{"compound": "CdZnSeTe", "space_group": "R3m, no. 160", "system": "(11-20) face, 10.9 Å film", "method": "GGA-PBE", "ionization energy [eV]": 5.44}
{"compound": "CdZn3S2Se2", "space_group": "P3m1, no. 156", "system": "(11-20) face, 10.0 Å film", "method": "GGA-PBE", "ionization energy [eV]": 5.74}
{"compound": "CdMgTe2", "space_group": "P3m1", "system": "(11-20) surface, 7.0 Å film", "method": "GGA-PBEsol", "ionization energy [eV]": 5.67}
{"compound": "HfZrO4", "space_group": "P2_1/m, no. 11", "system": "(010) face, 3.6 Å film", "method": "HSE06@PBE", "ionization energy [eV]": 7.26}